Simulation summary

- LiTlGeF6 (P312): LDA reciprocal of the direction-averaged inverse hole effective mass 1.156 m₀
- Cd4Al2PNO4 (Cm): TASK reciprocal of the direction-averaged inverse hole effective mass 0.943 m₀
- ScGe2SbSeS4 (Cm): LDA (remark: doubtful) reciprocal of the direction-averaged inverse hole effective mass 0.326 m₀
- K2Na2Cd4BiAs3 (I4mm): LAK (remark: doubtful) reciprocal of the direction-averaged inverse hole effective mass 0.127 m₀